First-principles data

With r2SCAN, we obtain for CuInCrS4 (space group Imma) a unit-cell edge length a of 7.105 Å, a lattice constant b of 7.285 Å and a unit-cell edge length c of 10.27 Å. Calculations on orthorhombic Al1 In5 (space group #65) with r2SCAN yield a unit-cell edge length a of 5.098 Å, a lattice constant b of 13.30 Å, a unit-cell edge length c of 4.387 Å, a ρ of 6.709 g/cm3, an average nearest-neighbor distance ⟨dNN⟩ of 3.076 Å and a shortest interatomic distance of 3.030 Å. With r2SCAN, we obtain for monoclinic As1 Ba1 Sb1 (space group #11) a unit-cell edge length a of 4.632 Å, a lattice constant b of 4.366 Å, a unit-cell edge length c of 9.991 Å, a ρ of 5.603 g/cm3, an average nearest-neighbor distance ⟨dNN⟩ of 2.957 Å and a ∠(a, c) of the conventional cell of 101.6 deg. Calculations on a tellurium substitutional on chlorine (Te_Cl) in monoclinic Cl2 Si1 Sr3 (space group #12) (1 out of 10) with r2SCAN yield a unit-cell edge length a of 7.659 Å, a lattice constant b of 13.74 Å, a unit-cell edge length c of 4.466 Å, a mean dopant-site bond length (CN = 6) of 3.249 Å and a volumetric strain based on volume per atom of 1.452 %. Calculations on tetragonal Ag1 Cu1 Si2 Sr1 (space group #119) with r2SCAN yield a unit-cell edge length a of 4.288 Å and a unit-cell edge length c of 10.20 Å. With r2SCAN, we obtain for monoclinic Mo5 V4 (space group #12) a unit-cell edge length a of 9.326 Å, a lattice constant b of 4.306 Å and a unit-cell edge length c of 7.974 Å. With r2SCAN, we obtain for Cr substituting for Ag in delafossite AgAlO2 (space group R-3m) (7.69% Cr) a unit-cell edge length a of 2.879 Å, a unit-cell edge length c of 18.36 Å, a mean dopant-site bond length (CN = 2) of 2.029 Å and a volumetric strain based on volume per atom of -0.246 %. Calculations on S substituting for O (next to 1 Ti and 3 Zn) in Zn2TiO4 (space group P4322) (1 in 16) with HSE06 yield a unit-cell edge length a of 6.120 Å, a unit-cell edge length c of 8.433 Å, a mean dopant-site bond length (CN = 4) of 2.296 Å and a volumetric strain based on volume per atom of 4.268 %. Calculations on a lead substitutional on copper (Pb_Cu) in orthorhombic Ba3 Cu2 Fe2 O5 Se2 (space group #69) (1 out of 4) with r2SCAN (remark: not the ground state) yield a unit-cell edge length a of 5.799 Å, a lattice constant b of 5.772 Å, a unit-cell edge length c of 29.84 Å, a mean dopant-site bond length (CN = 4) of 2.831 Å and a volumetric strain based on volume per atom of 7.010 %. Calculations on Ga substituting for Si in In2Si2O7 (space group Fd-3m) (1 in 8) with r2SCAN yield a unit-cell edge length a of 9.497 Å, a mean dopant-site bond length (CN = 6) of 1.960 Å and a volumetric strain based on volume per atom of 2.063 %. Calculations on triclinic Br1 Cs1 Ge1 I2 (space group #1) with r2SCAN yield a unit-cell edge length a of 5.766 Å, a lattice constant b of 6.038 Å and a unit-cell edge length c of 6.040 Å. Calculations on a molybdenum substitutional on tungsten (Mo_W) in tetragonal Cr2 Nb1 W1 (space group #123) (1 out of 8) with r2SCAN yield a unit-cell edge length a of 4.307 Å, a unit-cell edge length c of 3.044 Å, a mean dopant-site bond length (CN = 8) of 2.636 Å and a volumetric strain based on volume per atom of -0.034 %.